Calculated properties

Within HSE06@PBE, HfO2 in P42/nmc is found to have a calculated widest gap near the Fermi level of 6.466 eV and a calculated gap between filled and empty levels of 6.466 eV. Measurements on HfO2 (phase not stated) find a band gap of 5.68 eV. Within AM05, Cs2LiSbCl6 in P4/mmm is found to have a calculated widest gap near the Fermi level of 0.946 eV and a calculated gap between filled and empty levels of 0.946 eV. Within DFT (PBE), a neutral Se-on-S antisite (site 2 of 4) in Mg2Zn3S4Se in Cm (30-atom cell) is found to have a calculated widest gap near the Fermi level of 1.854 eV and a calculated gap between filled and empty levels of 1.854 eV. A selenium-for-chlorine substitution in Cs₄F₂ICl in P4/m, #83 (1 out of 4) was studied in HSEsol, where its calculated widest gap near the Fermi level equals 2.838 eV, its calculated gap between filled and empty levels equals 1.239 eV, its net spin moment of the cell equals 1 μB and its largest spin moment on one atom equals 0.512 μB. Within DFT (PBE), a neutral O vacancy (next to 6 Mg) in Mg3ZnO4 in R-3m (32-atom cell) is found to have a calculated widest gap near the Fermi level of 1.157 eV and a calculated gap between filled and empty levels of 0.916 eV. Within DFT-LDA, Zn substituting for Al in ScLaBiAlO6 in R3 (1 in 4) is found to have a calculated widest gap near the Fermi level of 3.022 eV and a calculated gap between filled and empty levels of 0.000 eV. A neutral sulfur vacancy defect in W₂SSe₃ in P3m1, #156 (24-atom host supercell) was studied in r2SCAN meta-GGA, where its calculated widest gap near the Fermi level equals 0.515 eV and its calculated gap between filled and empty levels equals 0.515 eV. An iron-for-magnesium substitution in MgZnSe₂ in P4̄m2, #115 (25% Fe doping) was studied in HSE06 hybrid DFT (remark: doubtful), where its calculated widest gap near the Fermi level equals 2.563 eV. Within DFT (PBEsol), ScAlN₂ in Cm, #8 (biaxial ε_∥ = +1.5% in (101̄0) ∥ {211}_cubic) is found to have a calculated widest gap near the Fermi level of 2.851 eV and a calculated gap between filled and empty levels of 2.851 eV. Within HSE06@PBE, a molybdenum-for-niobium substitution in Li₂NbAsO₆ in R3, #146 (1 out of 4) is found to have a calculated widest gap near the Fermi level of 2.906 eV, a calculated gap between filled and empty levels of 1.577 eV and a largest spin moment on one atom of 0.626 μB. Within DFT (PBE), a neutral tantalum vacancy defect (site 1 of 2) in NaLiTa₂O₆ in R3, #146 (40-atom host supercell) (remark: doubtful: the moment doesn't fit the electron count, so bands are partly filled on this k-mesh) is found to have a calculated widest gap near the Fermi level of 2.260 eV and a calculated gap between filled and empty levels of 0.000 eV. Within mBJ, RbNaH₂ in P4/mmm, #123 is found to have a calculated widest gap near the Fermi level of 4.928 eV and a calculated gap between filled and empty levels of 4.928 eV. A neutral selenium vacancy defect (next to 1 Cd and 3 Hg) in CdHgSe₂ in P3m1, #156 (36-atom host supercell) was studied in r2SCAN0, where its calculated widest gap near the Fermi level equals 2.243 eV and its calculated gap between filled and empty levels equals 2.243 eV. diamond cubic silicon was studied in rev-vdW-DF2, where its calculated widest gap near the Fermi level equals 0.799 eV and its calculated gap between filled and empty levels equals 0.799 eV. As measured, it has a band gap of 1.1 eV (bulk). A neutral Cl interstitial in Cs2ClI in R-3m (28-atom cell) was studied in PBEsol0, where its calculated widest gap near the Fermi level equals 4.139 eV, its calculated gap between filled and empty levels equals 1.119 eV, its net spin moment of the cell equals 1 μB and its largest spin moment on one atom equals 0.275 μB. Fe substituting for Mn in rutile MnF2 in P42/mnm (1 in 8) was studied in DFT (PBEsol), where its calculated widest gap near the Fermi level equals 1.155 eV and its calculated gap between filled and empty levels equals 0.192 eV. As measured, undoped MnF2 (rutile, P42/mnm) has a band gap of 9.0 eV.